Computed values

We ran r²SCAN-L on ZnZr2Sn (space group I4/mmm, no. 139) and found that its V/N is 20.3 Å^3/atom.

When YIrSi3 (space group I4mm, no. 107) is calculated with OFR2, the E_f is -0.79 eV atom⁻¹.

When TiWZn4 (space group P4/mmm, no. 123) is calculated with MACE-MPA-0 (machine-learned potential) (remark: doubtful: it relaxed to a cell whose proportions differ from the given one's by over 8%), the bulk modulus B is 137 GPa.

When orthorhombic lanthanum gallium oxide (strained +1.5% in shear between [001] and [010]) is calculated with r²SCAN, the lowest optical phonon frequency at Γ (imaginary shown as negative) is 65.40 1/cm.